{"formula": "β-ZrF4 (100) surface", "case": "reaction Zr* + 4 F* + 2 CH3OH(g) → Zr vacancy + ZrF2(OCH3)2(g) + 2 HF(g) at a top Zr atom (originally bonded to 6 F), periodic surface cell, 1.54 nm² in area", "xc": "rev-vdW-DF2//r2SCAN+rVV10", "remark": "r2SCAN+rVV10 missed its lab check on which materials etch", "overall ΔE per removed atom [eV]": 3.33}
{"formula": "HfF4(100)", "case": "reaction Hf* + 4 F* + PEt3(g) → Hf vacancy + HfF4(PEt3)(g) at a top Hf atom (originally bonded to 6 F), 1.52 nm² cell", "xc": "ωB97M-V//r2SCAN+rVV10", "remark": "not checked against measurements", "overall ΔE per removed atom [eV]": 2.67}
{"formula": "chlorinated m-HfO2(-111), Cl areal density 9.2 × 10¹⁴ cm⁻²", "case": "reaction Hf* + 4 Cl* + 2 CH3SH(g) → Hf vacancy + HfCl2(SCH3)2(g) + 2 HCl(g) at a top Hf atom (originally bonded to 4 O and 3 Cl), periodic surface cell, 1.31 nm² in area", "xc": "rev-vdW-DF2//r2SCAN+rVV10", "remark": "r2SCAN+rVV10 missed its lab check on which materials etch; includes the strain of a crowded layer; may include a rearrangement of the surface", "overall ΔE per removed atom [eV]": 2.10}
{"formula": "bare rutile TiO2(110)", "case": "reaction Ti* + 4 CH3COOH(g) → Ti vacancy holding 4 H + Ti(CH3COO)4(g) at a top Ti atom (originally bonded to 5 O), 1.15 nm² cell", "xc": "rev-vdW-DF2//r2SCAN+rVV10", "remark": "r2SCAN+rVV10 missed its lab check on which materials etch; sensitive to the slab's thickness", "overall ΔE per removed atom [eV]": -1.14}
{"formula": "Ru(0001) with a single adatom", "case": "reaction Ru* + 5 CO(g) → Ru(CO)5(g) at the added Ru atom (originally bonded to 3 Ru), periodic surface cell, 1.57 nm² in area", "xc": "RPBE//r2SCAN+rVV10", "remark": "not checked against measurements; its electronic state is in doubt", "overall ΔE per removed atom [eV]": -4.77}
{"formula": "non-crystalline AlF3", "case": "reaction Al* + 3 F* + Ga(NMe2)3(g) → Al vacancy + AlF2(NMe2)(g) + GaF(NMe2)2(g) at a top Al atom (originally bonded to 5 F), periodic surface cell, 1.39 nm² in area", "xc": "rev-vdW-DF2//r2SCAN+rVV10", "remark": "r2SCAN+rVV10 missed its lab check on which materials etch; one site of one small amorphous model", "overall ΔE per removed atom [eV]": 3.84}
{"formula": "bulk solid phase of MgCl2", "sg": "R-3m", "case": "etch reaction MgCl2(s) + Hhfac(g) → MgCl(hfac)(g) + HCl(g)", "xc": "HSE06-D3(BJ)//r2SCAN+rVV10", "remark": "only r2SCAN+rVV10 has a lab check's verdict", "overall ΔE per removed atom [eV]": 2.12}
{"formula": "GaF3(01-12) at its sixfold site", "case": "reaction Ga* + 3 F* + 2 CH4(g) → Ga vacancy + GaF(CH3)2(g) + 2 HF(g) at a top Ga atom (originally bonded to 6 F), 2.01 nm² cell", "xc": "HSE06-D3(BJ)//r2SCAN+rVV10", "remark": "r2SCAN+rVV10 missed its lab check on which materials etch", "overall ΔE per removed atom [eV]": 5.52}
{"formula": "YF3 surface with (010) orientation", "case": "reaction Y* + 3 F* + 3 HCl(g) → Y vacancy + YCl3(g) + 3 HF(g) at a top Y atom (originally bonded to 8 F), periodic surface cell, 1.66 nm² in area", "xc": "HSE06-D3(BJ)//r2SCAN+rVV10", "remark": "r2SCAN+rVV10 missed its lab check on which materials etch", "overall ΔE per removed atom [eV]": 5.91}
{"formula": "Ir(111) with a single adatom", "case": "reaction Ir* + HCOOH(g) → Ir(HCOO)(g) + 0.5 H2(g) at the added Ir atom (originally bonded to 3 Ir), periodic surface cell, 1.59 nm² in area", "xc": "rev-vdW-DF2//r2SCAN+rVV10", "remark": "not checked against measurements; another spin state is close in energy; its electronic state is in doubt", "overall ΔE per removed atom [eV]": 4.86}
{"formula": "fluorine-passivated α-Al2O3(0001) with 10.2 fluorine atoms per nm²", "case": "reaction Al* + 3 F* + 2 HCl(g) → Al vacancy + AlFCl2(g) + 2 HF(g) at a top Al atom (originally bonded to 3 F and 3 O), surface: rebuilt, cell area: 1.37 nm²", "xc": "r2SCAN+rVV10", "remark": "this method missed its lab check on which materials etch; the starting site has a lower form; the surface has many rebuilt forms, and lower ones may exist", "overall ΔE per removed atom [eV]": 5.16}
{"formula": "clean (010)-oriented β-Ga2O3 slab", "case": "reaction Ga* + 3 CF3COOH(g) → Ga vacancy holding 3 H + Ga(CF3COO)3(g) at a top Ga atom (originally bonded to 3 O), periodic surface cell, 1.37 nm² in area", "xc": "r2SCAN+rVV10", "remark": "this method missed its lab check on which materials etch; the surface is metastable, as it has a lower form", "overall ΔE per removed atom [eV]": -3.33}